DFT (r2SCAN) predicts that Ti6ReMoNi4 intermetallic [I4/mmm] (remark: doubtful: the cell and its end members may not have kept one structure) has an enthalpy of mixing ΔH_mix from the P4/mmm end members Ti3MoNi2 and Ti3ReNi2 of -4.194 meV/atom.